First-principles data

TiNbMoCu₅ in P4/mmm, no. 123 by DFT-HSE06 => lowest optical phonon frequency at Γ (imaginary shown as negative) 129.9 1/cm